DFT results

According to PBEsol, a neutral W-on-Si antisite (site 1 of 2) in W2TiSi2C5 [R3m] (40-atom cell, from the pure elements) has a defect formation enthalpy ΔH_f of 1.58 eV.

At the PBEsol level, the neutral Y vacancy (next to 2 Al and 5 Ga) in ordered YGa0.75Al0.25 [Pmm2] (32-atom cell, chemical potentials of the pure elements) shows a defect formation enthalpy ΔH_f of 3.57 eV.

According to r2SCAN+SOC, a neutral Ir-on-Mg antisite defect (next to 3 Ir and 5 Rh) in Mg4IrRh3 [R-3m] (32-atom cell, chemical potentials of the pure elements) (remark: doubtful: it includes the strain energy of another functional's geometry) has a defect formation enthalpy ΔH_f of 0.68 eV.

According to r2SCAN, the neutral Ge self-interstitial in Mn2Ga2Ge [P-3m1] (30-atom cell, chemical potentials of the pure elements) has a defect formation enthalpy ΔH_f of 1.52 eV.

According to LDA, the neutral K vacancy in K2TeBr4I2 [I4/m] (36-atom cell, chemical potentials of the pure elements) (remark: doubtful: it includes the strain energy of another functional's geometry) has a defect formation enthalpy ΔH_f of 4.74 eV.

According to SOGGA11, a neutral Hg interstitial in AgHgF6 [P-1] (32-atom cell, from the pure elements) (remark: doubtful: it includes the strain energy of another functional's geometry) has a defect formation enthalpy ΔH_f of -3.16 eV.

At the optB88-vdW level, the neutral Se vacancy (site 3 of 7) in ordered HfS0.25Se1.75 [Pm] (24-atom cell, chemical potentials of the pure elements) (remark: doubtful: it includes the strain energy of another functional's geometry) shows a defect formation enthalpy ΔH_f of 4.05 eV.

According to PBEsol, the neutral Ti vacancy (site 2 of 2) in Ti2AlN [R3m] (28-atom cell, chemical potentials of the pure elements) has a defect formation enthalpy ΔH_f of 3.70 eV.

At the PBEsol level, the neutral Pd vacancy (site 5 of 5) in La3ScPd12 [P4/mmm] (32-atom cell, chemical potentials of the pure elements) shows a defect formation enthalpy ΔH_f of 1.52 eV.

According to MACE-MPA-0 (machine-learned potential), the neutral P vacancy in Ni7GaP2 [I4/mmm] (50-atom cell, chemical potentials of the pure elements) has a defect formation enthalpy ΔH_f of 3.14 eV.

According to PET-OMat-S (machine-learned potential), the neutral S self-interstitial in InCoTiS3 [P2_1/m] (36-atom cell, chemical potentials of the pure elements) has a defect formation enthalpy ΔH_f of 0.33 eV.

At the AM05 level, the neutral Bi self-interstitial in La5Rh2Bi [Fmmm] (32-atom cell, chemical potentials of the pure elements) (remark: doubtful: it includes the strain energy of another functional's geometry) shows a defect formation enthalpy ΔH_f of -1.00 eV.